We ran RPBE ΔSCF on r2SCAN+rVV10 geometries on a Mo atom (in Cl4Mo; bonded to 4 Cl, and to Si of the surface) of reacted MoCl5 (split into Cl4Mo (on Ni and Si) and Cl (on Si)) on pristine NiSi(010) in the Pnma setting with b as the smallest lattice parameter (coverage 0.89 per nm²) (remark: its lab check passed, but had no case like this; the thin slab distorts; the surface is metastable, as it has a lower form; its calibration, in a metal, may not carry over; other products may be lower; about the mean of a spin-split line; less sure for a transition metal in a compound) and found that its Mo 3d5/2 core-level binding energy relative to E<sub>F</sub> (calibrated against one experimental peak) is 227.89 eV.
When Gd-for-Zr substitution at the (100)-plane 180° ferroelectric domain wall in o-phase (Pca2_1) ZrO<sub>2</sub> (with the tetragonal pattern reversed and the polar layers in register, charge -1, defect at (0, 0, 0) of the non-polar parent's cell, one defect per 51 Å² of wall, wall moving with oxygen crossing the cation plane) is calculated with r2SCAN+rVV10 (remark: not checked against measurements), the clean-wall barrier for an equal wall area is 0.077 eV.
We ran DFT-r2SCAN on interstitial H in a stack of amorphous ZrO2 between TiN(001) electrodes with 5.2 more O per nm² (2.0 Å from the electrode's outer plane at interface 1, 8.6×10¹³ per cm²) (remark: one site in one model; only its sign was checked against measurements) and found that its electron Schottky barrier shift (positive if the effective work function rises) is -0.10 eV.
When the loss of Cl⁻ from MgClBr on gas-phase electron attachment to leave neutral MgBr is calculated with r2SCAN-D4//ωB97X-D3(BJ) (remark: not checked against measurements), the 0 K thermochemical threshold energy is 1.09 eV.
We ran ωB97M-V//ωB97X-D3(BJ) on gaseous Co(NH2)2 (name: diamidocobalt) and found that its GS spin multiplicity is 4.
We ran DFT-HSE06 on an O vacancy (VO) in monoclinic ordered Hf<sub>0.5</sub>Zr<sub>0.5</sub>O<sub>2</sub> (space group Pc) (polar orthorhombic phase, Hf and Zr in alternate (001) planes, charge +1, spin 1/2, on the O site with 1 Hf and 2 Zr at a mean 2.11 Å, about C1 symmetry, nucleus: O with 2 Zr at 2.11 to 2.36 Å and 2 Hf at 2.18 to 2.19 Å, 4.5 Å from the atom with the most spin) and found that its a<sub>iso</sub>(¹⁷O) is -10.3 MHz, its uniaxial hyperfine constant b of the oxygen-17 nucleus (A∥ = a + 2b) is -3.83 MHz, its C<sub>Q</sub>(¹⁷O) is -0.87 MHz, its asymmetry parameter η is 0.88, its Voronoi spin population of the atom is 0.061 electrons and its N<sub>s</sub>↑ − N<sub>s</sub>↓ in the atom's PAW sphere is 0.001 electrons.
When the gas-phase reaction BMe2(OPh) → BMe2 + OPh is calculated with a collision-limit estimate on PBE0-D3(BJ) (remark: not checked against measurements), the log10 of an upper bound on the high-pressure rate constant in s⁻¹ at 200 °C is -32.9, the log10 of an upper bound on the high-pressure rate constant in s⁻¹ at 300 °C is -23.7 and the log10 of an upper bound on the high-pressure rate constant in s⁻¹ at 400 °C is -17.2.
We ran DFT-HSE06 on substitutional P at one S site next to a vacant S site in the same S plane of freestanding single-layer 2H-MoS<sub>2</sub> (remark: not checked against measurements) and found that its pair binding energy (neutral defects, isolated defects minus complex) is 0.13 eV.
When a Si-on-O substitution (SiO) in rutile (titanium(IV) oxide) is calculated with DFT-r2SCAN, the QTAIM charge of the Si atom with the defect in the +6 charge state is 3.33 e.
We ran ωB97M-V/SMD//B3LYP-D4 on the aqueous cleavage of the Si-O bond of SiF2-O in the ring SiF2O(SiH2O)2 (a cluster model of strained SiO2) by water (helped by H3PO4) (3 further explicit waters, etchant at 1 mol/L, associative path) (remark: this method missed its lab check; the change with temperature is unreliable) and found that its ΔG‡ at 80 °C (maximum rise in G from the reactants or any prior minimum) is 61.6 kJ mol⁻¹, its log10 of the per-bond transition state theory rate in s⁻¹ at 80 °C in 1 M etchant is 3.8, its ΔG‡ at 160 °C (maximum rise in G from the reactants or any prior minimum) is 78.6 kJ mol⁻¹ and its log10 of the per-bond transition state theory rate in s⁻¹ at 160 °C in 1 M etchant is 3.5.
When the gas-phase ion-pair formation e⁻ + Al(tBu)2 → Al(tBu)⁺ + tBu⁻ + e⁻ is calculated with r2SCAN-D4//ωB97X-D3(BJ) (remark: not checked against measurements), the 0 K thermochemical threshold energy is 8.38 eV.
We ran rev-vdW-DF2 on CH2CHCH2 adsorbed on Mo(111) and found that its sum of net atomic Bader charges over the adsorbate is -0.73 e, its ΔΦ (after minus before adsorption) at one adsorbate per 1.2 nm² is -0.23 eV and its maximum harmonic vibrational wavenumber of the adsorbate is 3069 cm^-1.
We ran B2GP-PLYP-D3(BJ)//ωB97X-D3(BJ) on the gas-phase dissociative ionization e⁻ + RuMeF → RuMe⁺ + F + 2 e⁻ (remark: not checked against measurements; a ground state's spin is unsure) and found that its 0 K thermochemical threshold energy is 11.96 eV.
We ran HSE06+rVV10 on r2SCAN+rVV10 geometries on Zn adatom on free-standing 1L 1H-WS<sub>2</sub> with one top-face S atom exchanged for O (remark: the same calculation in r2SCAN+rVV10 missed its lab check) and found that its E<sub>bind</sub> at the most favourable binding site, free-atom reference, positive when bound is 0.30 eV, its penetration transition-state energy vs. free atom is 5.87 eV, its most favourable site energy, adatom on the perfect sheet taken as zero is -0.11 eV and its transition-state energy of through-layer migration, adatom on the pristine layer as reference is 6.06 eV.
When an Al-on-Si substitution (AlSi) in beta-trisilicon tetranitride (charge 0, spin 1/2, about Cs symmetry, nucleus: N with 2 Si at 1.77 Å and 1 Al at 1.91 Å, with the most spin) is calculated with DFT-HSE06, the isotropic hyperfine parameter A<sub>iso</sub> of ¹⁴N is 24.4 MHz, the nitrogen-14 anisotropic hyperfine parameter (A∥ − a)/2 is 34.0 MHz, the ¹⁴N nuclear quadrupole coupling constant is 3.93 MHz, the asymmetry parameter η is 0.51, the Voronoi spin population of the atom is 0.685 electrons and the N<sub>s</sub>↑ − N<sub>s</sub>↓ in the atom's PAW sphere is 0.018 electrons.
When a Zn atom (bonded to 4 O; 3.95 Å from the defect) at an O vacancy (charge +2; the missing O was bonded to 3 In and 1 Zn; nearest metals In at 2.1 Å, In at 2.2 Å, Zn at 2.4 Å, In at 2.8 Å and Zn at 3.5 Å) in In-Ga-Zn oxide (amorphous, 1:1:2 metal atomic ratio) is calculated with LAK on r2SCAN geometries (remark: such values missed their lab check; a learned potential made the glass; includes a lasting rearrangement of the glass), the C_Q(⁶⁷Zn) is 19.2 MHz.
When CH<sub>3</sub>F adsorbed on the (100) facet of RuAl with Al as the terminating layer is calculated with detailed balance with unit sticking on optB88-vdW//rev-vdW-DF2 (remark: the same calculation in rev-vdW-DF2 missed its lab check on binding energies), the lg(k<sub>des</sub>/s⁻¹) at T = 200 °C is 11.6, the lg(k<sub>des</sub>/s⁻¹) at T = 300 °C is 12.1 and the lg(k<sub>des</sub>/s⁻¹) at T = 400 °C is 12.3.
We ran harmonic transition-state theory on rev-vdW-DF2 on AlH<sub>2</sub>Br(ads) → AlHBr(ads) + H(ads) on the W(110) surface (remark: this method missed its lab check on barriers) and found that its log10 of the forward rate coefficient in s⁻¹ at 200 °C is 12.9, its log10 of the forward rate coefficient in s⁻¹ at 300 °C is 12.9, its log10 of the forward rate coefficient in s⁻¹ at 400 °C is 12.9, its log10 of the reverse reaction rate per site in s⁻¹ at unit coverages and 300 °C is 11.2 and its log10 of the probability of reaction per surface impingement from the gas at 300 °C is 0.0.
We ran RPBE//rev-vdW-DF2 on I* on Ru(0001) with 11.8 pre-adsorbed O* per nm² (1.02 nm² cell) (remark: the same calculation in rev-vdW-DF2 missed its lab check on clean surfaces) and found that its binding energy to the surface (negative if bound) is -1.46 eV and its ΔE<sub>ads</sub> relative to the clean surface (positive = weaker adsorption) is 1.51 eV.
We ran ωB97M-V/C-PCM//B3LYP-D4 on the breaking of the Si-N bond of the SiN_x model cluster Si(NH<sub>2</sub>)(OH)<sub>2</sub>-NH<sub>2</sub> by the HF/H<sub>3</sub>O⁺ pair in water (3 further explicit waters, etchant at 1 mol/L, its parts already together, associative path) (remark: this method missed its lab check; ωB97M-V's Si-N barriers are far below those from measured etch rates) and found that its ΔG‡ at 25 °C (maximum rise in G from the reactants or any prior minimum) is 47.2 kJ mol⁻¹ and its common logarithm of the transition-state theory (TST) rate per bond per second with 1 molar pre-associated etchant at 25 °C is 4.5.
We ran r2SCAN+rVV10 on HfO<sub>2</sub>:(Sc,Nb) in the polar Pca2₁ phase, on 3.12% and 3.12% of cation sites respectively (stress-free, one quasi-random Hf30ScNbO64 cell, uniform polarization reversal with the polar and spacer layers swapping roles) (remark: this method missed its lab check; another path to the same state is lower; real films switch at far lower fields) and found that its intrinsic coercive field from the maximum slope of the switching path, forward is 16.2 MV/cm and its E<sub>c</sub>,int from the path's maximum slope, backward direction is 16.2 MV/cm.
When the etch step F(g) → F (on the site's own Ge), with the surface's Ge-F parted (the first reaction of F• near the Ge-Si back bond of (*Si)GeF3; once the site has reacted with 2 F2) on Si0.5Ge0.5(100)-(2×1), with one F on each dimer atom (at a site where one Ge atom starts bonded to F at 1.70, F at 1.74, F at 1.75, Si at 2.38 Å, 1.22 nm² cell) is calculated with HSE06-D3(BJ)//r2SCAN+rVV10 (remark: not checked against measurements; its electronic state is in doubt; one random arrangement of the alloy), the reaction energy relative to the separated reactants is -3.28 eV.
We ran DFT (LDA) on wurtzite AlN co-doped with Be (12.5% of cation sites) and Ti (12.5% of cation sites) (stress-free, one quasi-random Al36Be6Ti6N48 cell) and found that its ε<sub>⊥</sub>^S (static, E ⊥ c) is 9.83 and its static relative permittivity ε<sub>r</sub> along c at constant strain is 13.62.
We ran HSE06 on r2SCAN geometries on an O atom (bonded to 2 In and 2 Zn; 3.57 Å from the defect) at interstitial H (charge +1; as a hydroxyl; nearest metals Zn at 2.5 Å, In at 2.6 Å, Zn at 2.6 Å, Zn at 2.6 Å and Zn at 2.6 Å) in amorphous ternary oxide containing indium and zinc in a mole ratio of 1 to 3 (remark: such values missed their lab check; a learned potential made the glass; the sign means little, as η is near 1) and found that its C_Q(¹⁷O) is 1.63 MHz.
We ran r2SCAN+rVV10 on the etch step *In + *PH2 + HCl(g) → *In-Cl + PH3(g) (HCl turning PH2 into PH3; once the site has reacted with 2 HCl) on pristine InP(110) surface (1.47 nm² cell) (remark: the reference surface relaxed to a lower form) and found that its length of the newly formed In-Cl bond in the product is 2.36 Å.
When interstitial Si in 4H-SiC (space group P63mc) (4H polytype, charge -2, C1 symmetry, local vibrational mode: the highest of 4 found about its light atoms, mostly of atoms other than the defect's Si) is calculated with PBEsol at r2SCAN's lattice (remark: further local modes may be missing; may lie within the host's longitudinal optical band), the harmonic vibrational frequency is 949 cm^-1.
We ran LC-ωPBE-D3(BJ)/SMD//B3LYP-D4 on the aqueous reaction CH3C(O)OOH + Si(SiH3)2(OSiH3)2 → CH3COOH + Si(SiH3)(OSiH3)3 (undissociated molecules at 1 mol/L in pure water, no explicit solvent) (remark: checked against only a few measurements) and found that its reaction Gibbs energy Δ<sub>r</sub>G at 25 °C is -542.3 kJ mol⁻¹.
We ran r2SCAN+rVV10 on HfO<sub>2</sub> (Pca2₁) ((101) film at -1% biaxial strain) and found that its crystal volume per cation-sublattice site is 32.72 Å³, its ⟨δ<sub>polar</sub>⟩ of the anions from fluorite sites is 0.293 Å and its in-plane film stress, averaged over the two in-plane directions (tensile > 0) is -4.2 GPa.
When Sn on In's site next to a vacancy of In in bixbyite In2O3 (space group Ia-3) (charge -2, on the In site with 6 O at 2.18 Å and the In site with 6 O at 2.13 to 2.23 Å) is calculated with DFT-r2SCAN, the O Bader charge (one atom, 3.6 Å from the defect center) is -1.30 e, the avg. Bader charge (2 O sites, 3.9 Å from defect center) is -1.25 e, the avg. Bader charge (2 In sites, 4.4 Å from defect center) is 1.93 e and the In Bader charge (one atom, 5.0 Å from the defect center) is 1.93 e.
We ran PBEsol ΔSCF on r2SCAN geometries on interstitial Ir in wurtzite GaN (space group P63mc) (charge +1, atom: Ga with 3 N at 1.88 to 2.12 Å and 1 Ir at 2.29 Å, 2.3 Å from the defect) (remark: such values missed their lab check, which had only other elements) and found that its ΔBE(Ga 2p) vs. defect-free bulk is 0.59 eV.
We ran DFT-r2SCAN on substitutional Si on the Co site at the Σ3 (112)[1-10] symmetric tilt grain boundary in CoSi<sub>2</sub> (fluorite structure) (substituting for Co 3.2 Å from the boundary plane, one antisite atom per 1.04 nm²) (remark: not checked against measurements) and found that its E<sub>seg</sub> vs. substitutional solute in bulk CoSi<sub>2</sub> (E<sub>seg</sub> < 0: segregation favored) is 0.52 eV.
When Ni on an interstitial site at the 90° Lomer dislocation in cubic Si (elemental silicon) (space group Fd-3m) (Burgers vector 1/2⟨110⟩, line along ⟨110⟩, glide plane (001), core structure: 5/7 ring, one defect per 15.4 Å of line) is calculated with HSE06 on r2SCAN geometries (remark: not checked against measurements; the crystal between the cell's cores is strongly sheared), the ground-state charge of the core-segregated defect with E<sub>F</sub> at the middle of the band gap is 0.00 e and the ground-state charge of the defect in bulk material away from the dislocation, E<sub>F</sub> at the middle of the band gap is 0.00 e.